Crystal, Symmetry, Case, Functional, Result
Ba4SiGe3N8, P-4, -, HSE06, density 6.153 g/cm³; mean distance to the nearest neighbour 2.056 Å; lattice constant a 5.713 Å; lattice constant c 7.503 Å; mean distance from Si to its 4 nearest neighbours 1.768 Å; mean distance from Ge to its 4 nearest neighbours 1.867 Å
SrInAlGe2, P3m1, "Sn substituting for Al, 1 in 9", MACE-MPA-0 (machine-learned potential), substitution energy 0.35 eV